| crystal | space group | case | theory | remark | result |
|---|---|---|---|---|---|
| rhombohedral Bi2Se3 | R-3m | interstitial Li, in the growth that favours it most, with chemical potentials relative to the elements of -1.84 eV for Li | r2SCAN+rVV10 with HSE06 band edges + a hydrogenic model with r2SCAN's band mass | a lower state may be missing; not checked against measurements | E_form at the VBM (q = 0) 0.36 eV |
| HfZrO4 | Pc | N on O's site next to W on Hf's site, an ordered alloy, in its lowest form at each charge | DD-r2SCAN | the supercell may bias an open shell's anisotropy; not checked against measurements | lowest principal elastic dipole moment at charge -1 and E_F = E_v (positive sign: defect expands the lattice) -2.9 eV; intermediate principal component of the defect elastic dipole in charge state -1, Fermi energy at the valence-band maximum, positive for a defect that expands the host 2.3 eV; P_max(q = -1, E_F = E_VBM), largest eigenvalue of the elastic dipole tensor (positive = expansion) 3.0 eV |
| bare TiN(100) surface | - | Cl atom (bonded to Ti of the surface) of reacted SiMeCl3 (split into CH3Cl2Si (on Ti) and Cl (on Ti)), coverage 0.86 per nm² | r2SCAN on r2SCAN+rVV10 geometries | other products may be lower | ground-state q_Bader(Cl) -0.70 e; QTAIM charge of Cl in the presence of the core hole, including the hole's charge -0.02 e; ΔN_Bader of the adsorbate (core-hole state minus ground state, overestimates charge transfer) 0.41 |
| monoclinic HfO2 | P21/c | Sc on Hf's site next to Ta on Hf's site, charge +1, spin 1/2, about C1 symmetry, nucleus: O with 2 Hf at 2.03 to 2.11 Å and 1 Sc at 2.05 Å, 2.77 Å from the atom with the most spin | HSE06 | - | ¹⁷O HFC principal value A_ii (lowest in magnitude) -0.04 MHz; principal component of A(¹⁷O) with the second-largest magnitude -0.22 MHz; principal component of A(¹⁷O) with the largest absolute value -18.8 MHz; core-polarization contribution to the ¹⁷O isotropic hyperfine coupling constant 5.12 MHz |
| a-GaZnO (Ga:Zn = 1:2) | - | Ga atom (bonded to 5 O; 3.75 Å from the defect) at an O vacancy (charge 0; the missing O was bonded to 4 Zn; nearest metals Zn at 1.4 Å, Zn at 1.4 Å, Zn at 1.7 Å, Zn at 3.1 Å and Zn at 3.4 Å) | HSE06 on r2SCAN geometries | such values missed their lab check; a learned potential made the glass | ⁷¹Ga C_Q 22.2 MHz |
| single Co adatom on Cu(111) with Pd in a quarter of its top layer | - | - | r2SCAN+rVV10 | the added element's arrangement is assumed | nearest-neighbour distance to Cu at the preferred adsorption site 2.34 Å; adatom height at the lowest-energy site, relative to the outermost atom of the clean surface 1.73 Å; Bader partial charge at the energetically preferred site 0.25 e; absolute Hirshfeld spin moment of the adatom at its most stable site 2.16 Bohr magnetons |
| O6Pb2TiZr | R3m | Fe_i | HSE06 | a lower state may be missing; a further charge may be stable; this method missed its lab check | minimum stable charge q_min 0.00 e |
| c-In2O3 | - | O_i–Ga_In center, charge +1, spin 1/2, on the In site with 6 O at a mean 2.19 Å, about C1 symmetry, nucleus: O with 1 Ga at 1.96 Å and 3 In at 2.18 to 2.29 Å, 2.57 Å from the atom with the most spin | r2SCAN on HSE06 geometries | the sign means little, as η is near 1 | C_Q(¹⁷O) 2.15 MHz |
| fluorinated anatase TiO2(001) carrying 4.7 atop F per square nanometre, after uptake of 4.7 HF per square nanometre | - | 1.28 nm² cell | r2SCAN+rVV10 | a rebuilt layer, which a real surface needn't reach | total number of ruptured back bonds in the cell 4 |
| near-interface Si vacancy in SiO2/Si0.75Ge0.25(110) with the Si0.75Ge0.25 strained to match Si | - | 8.7 Å into the Si0.75Ge0.25 from interface 1, at a site bonded to 4 Si | HSE06 | one site in one model; the defect moves or rebonds away from this site; a nearby site is lower; a lower state of another sort isn't counted; its rebonding leaves an atom further out short of a bond; not converged with the cell's size; this method missed its lab check; includes rebonding | ε_vert(-2→-3) − E_VBM(Si0.75Ge0.25) 1.49 eV; ε_vert(-3→-2) − E_VBM(Si0.75Ge0.25) 1.18 eV; configuration coordinate displacement ΔQ for the -2/-3 transition 12.0 amu^½ Å |
| NbSi2 | P6222 | freestanding (0001) thin film (t = 1.32 nm), 6 atomic layers | r²SCAN | this method missed its lab check on elements' work functions | WF 4.04 eV |
| Ga-doped wurtzite CdS (P6₃mc) with Ga on 2.78% of the Cd sites (5.5×10²⁰ cm⁻³) | - | periodic array of neutral dopants, at the undoped r2SCAN+rVV10 lattice, no spin-orbit coupling | r²SCAN | the same calculation in HSE06 missed its lab check | height of the Fermi level above the valence band top 2.519 eV; blue shift of the absorption edge 1.001 eV; electron conductivity effective mass 0.380 m_0; bare plasma frequency ω_p 1.42 eV |
| clean surface of Al2O3 in the amorphous phase | - | surface O atom (bonded to 2 Al, and to In of the adsorbate; 0.5 Å below the adsorbate-free surface's top heavy atom) beside intact adsorbed InMe3, coverage 0.90 per nm² | r2SCAN on r2SCAN+rVV10 geometries | one small patch, and a learned potential made the glass; partly dissociated, with a bond stretched by over 18%; at best metastable, as a reacted form is lower | ground-state q_Bader(O) -1.58 e; QTAIM charge of O in the presence of the core hole, including the hole's charge -0.92 e |
| gaseous WF5(NiPr2)⁻ | - | doublet, anion of: (diisopropylamido)pentafluorotungsten | ωB97X-D3(BJ) | - | Hirshfeld charge of the tungsten atom 0.68 e; minimum Hirshfeld atomic charge q(F) -0.34 e; max. Hirshfeld charge on one F atom -0.25 e; Hirshfeld charge of the NiPr₂ ligand -0.30 e; unpaired spin population on tungsten from Hirshfeld analysis 0.79; lowest Hirshfeld spin population on a single F atom 0.02 |
| an extra Nb atom in amorphous Zr41Si11N48 | - | relaxed from the largest voids, mean over sites | PBEsol on r2SCAN geometries | not checked against measurements; a learned potential made the glass; an estimate, as the glass settled further at some sites; the glass settled further at some sites | solution energy with respect to elemental bulk Nb -0.10 eV |
| (101)-oriented alpha-cristobalite SiO2 with 4.9 Q3 Si-OH surface sites per nm² | - | band of the O-H stretch of OH bonded to Hf and Si (one mode per cell) at the reacting site after the step O-Hf(OMe)3* + H2O → O-Hf(OH)(OMe)2* + MeOH (earlier: Hf(OMe)4 monomer binds at O-H and loses OMe as MeOH), 1.6 nm² cell | GGA-PBEsol | not checked against measurements; the product may have lower forms; rough, from few k-points | I_IR per cell (in-plane, x + y) 200 km/mol |
| a single Pt adatom on Ni(100) | - | - | RPBE | - | energy change for site exchange with a surface atom -0.044 eV |
| NH2/NH-terminated β-Si3N4(0001) (6.0 NH2 nm⁻², 6.0 NH nm⁻²) | - | band of the symmetric N-H stretch of weakly hydrogen-bonded NH2 bonded to Si (3 modes per cell) at the reacting site before the step N-H* + Ru(EtCp)(dmpd) → N-Ru(EtCp)* + Hdmpd (dmpd = 2,4-dimethylpentadienyl), 1.5 nm² cell | r2SCAN+rVV10 | - | ⟨d⟩ of the stretching bonds 1.011 Å; Cartesian interatomic force constant along the bond 41.8 eV/Å²; hydrogen-bonded H···N separation 2.24 Å |
| AlIr | Pm-3m | vacancy-mediated migration of Fe, on Ir's site, paired with a vacancy of Ir | r²SCAN | - | Bader charge on Fe in the most stable configuration -1.01 e; magnetic moment of the iron atom in the minimum-energy configuration 0.61 Bohr magnetons; ΔV_rel (ground state) -9.2 Å³; nearest iron-aluminum separation in the lowest-energy state 2.52 Å; nearest iron-iridium separation in the lowest-energy state 2.99 Å |
| O2Ru | P42/mnm | rutile-type structure, in tension along [001], other stresses relaxed | r²SCAN | past the first instability in r2SCAN | ρv² of the slowest elastic wave at 15% elongation 18.9 GPa; ρv² of the slowest elastic wave at 17.5% elongation 18.8 GPa |
| H-free amorphous silicon oxycarbide with 9 at.% C (Si42C10O64 model) | - | reaction Si-O + HBr → Si-Br + H-O of one molecule with one Si-O bond, at one 1.66 Å bond picked as typical, with the attacked Si bonded to 3 O and 1 C, and the leaving O to 2 Si at an angle of 129° to the bond | r2SCAN on r2SCAN+rVV10 geometries | not checked against measurements; the glass is a bond-switching model | energy of the molecular precursor state relative to the gas-phase molecule plus the empty glass -0.06 eV |
| the reaction CoCl2* + Si* → CoCl* + SiCl* on Co/Si-terminated CoSi2(110) | - | - | r2SCAN+rVV10//rev-vdW-DF2 | this method puts whole depositions too far uphill | reaction energy for separately adsorbed reactants and products -1.47 eV |
| the reactant complex of the gas-phase abstraction Al(CH3)2Cl + CF3 → Al(CH2)(CH3)Cl + CHF3 | - | doublet | ωB97M-V//ωB97X-D3(BJ) | not checked against measurements | 298 K enthalpy referenced to the isolated reactants -14.6 kJ mol⁻¹ |
| a-InGaO (In:Ga = 2:1) | - | O atom (bonded to 2 In and 2 Ga; 2.69 Å from the defect) at an O vacancy holding one H (charge +1; as H on metal; the missing O was bonded to 1 In and 2 Ga; nearest metals In at 1.6 Å, Ga at 1.9 Å, Ga at 3.2 Å, In at 3.2 Å and Ga at 3.3 Å) | HSE06 on r2SCAN geometries | such values missed their lab check; a learned potential made the glass; includes a lasting rearrangement of the glass | ¹⁷O C_Q 1.35 MHz |